r²SCAN gives CdBaPF [P4/nmm] a theoretical density of 5.48 g/cm^3 and an energy relative to competing phases of -8 meV/atom.